Computed values

* Yb3Ag2HgGe3 [Imm2]: DFT (PBEsol) (remark: doubtful: the average over energy may be far from the value at the Fermi level itself, and can even change the other way) density of states N(E) averaged over approximately EF ± 0.4 eV 4.389 states/eV per atom
* trigonal Ti4GeSe10 [P-3m1]: GFN1-xTB (tight binding) density of states N(E) averaged over approximately EF ± 0.4 eV 1.512 states/eV per atom
* CrAu3 [P63/mmc], spins parallel: BLYP density of states N(E) averaged over approximately EF ± 0.4 eV 0.522 states/eV per atom, spin polarisation of the electronic states near the Fermi level 27.27 %, largest local spin magnetic moment μ_spin 3.919 μB
* orthorhombic ordered MoAs0.5P0.5 [Pmm2]: rSCAN density of states N(E) averaged over approximately EF ± 0.4 eV 0.426 states/eV per atom
* tetragonal CdLa5S8 [I-4]: DFT-LDA density of states N(E) averaged over approximately EF ± 0.4 eV 0.337 states/eV per atom
* tetragonal ordered Ba2.5Sr1.5CaZn [I4mm], I4mm site ordering, fraction of unlike pairs = 29%: HSE12s+SOC density of states N(E) averaged over approximately EF ± 0.4 eV 1.113 states/eV per atom
* HfTiPd4 [P4/mmm]: OFR2 density of states N(E) averaged over approximately EF ± 0.4 eV 0.588 states/eV per atom
* trigonal Sr3Sc2HfO9 [P-3m1]: DFT (r2SCAN) density of states N(E) averaged over approximately EF ± 0.4 eV 0.710 states/eV per atom
* monoclinic Sb5BP6 [C2/m], constrained to the In5BP6 lattice: TM density of states N(E) averaged over approximately EF ± 0.4 eV 0.386 states/eV per atom
* BaCr2GaO8 [P-3], spins ferromagnetic: TM density of states N(E) averaged over approximately EF ± 0.4 eV 0.432 states/eV per atom, spin polarisation of the electronic states near the Fermi level 92.49 %, largest local spin magnetic moment μ_spin 0.482 μB
* triclinic Cr4Al11 [P-1], external pressure of 12 GPa: rSCAN (remark: doubtful: the cells may differ in a second way, such as a distortion that only some of them made, so their differences needn't come from the stated change) density of states N(E) averaged over approximately EF ± 0.4 eV 0.388 states/eV per atom, spin polarisation of the electronic states near the Fermi level -22.90 %, largest local spin magnetic moment μ_spin 0.998 μB
* tetragonal GdSn3 [P4/mmm], uniaxially strained by -0.5% along [110]: DFT (r2SCAN) density of states N(E) averaged over approximately EF ± 0.4 eV 0.500 states/eV per atom, largest local spin magnetic moment μ_spin 7.186 μB, energy relative to the unstrained structure 0.074 meV per atom, σ (uniaxial, tension positive) -0.236 GPa
* cubic Zr4Ni5Au3Sn4 [P-43m]: LDA (VWN) (remark: doubtful) density of states N(E) averaged over approximately EF ± 0.4 eV 0.397 states/eV per atom
* orthorhombic Ag2HgGeSe2Te2 [Ama2]: DFT-LDA density of states N(E) averaged over approximately EF ± 0.4 eV 0.392 states/eV per atom
* rhombohedral Ga6AlN3Sb4 [R3m]: DFT (PBEsol) density of states N(E) averaged over approximately EF ± 0.4 eV 0.270 states/eV per atom
* Nb6Ni7 [R-3m]: vdW-DF2 density of states N(E) averaged over approximately EF ± 0.4 eV 1.144 states/eV per atom